DFT results

* the reaction NHNH* → 2 NH* on Ru(10-11): r2SCAN+rVV10//rev-vdW-DF2 (remark: the same calculation in rev-vdW-DF2 missed its lab check) activation barrier relative to the adsorbed reactant 0.61 eV, energy of the activated complex relative to the reactant in the gas phase -3.07 eV
* the reaction SiHI* → SiH* + I* on Mo(321): rev-vdW-DF2 (remark: this method missed its lab check; the saddle is mainly another motion than the bond's breaking) activation barrier relative to the adsorbed reactant 0.13 eV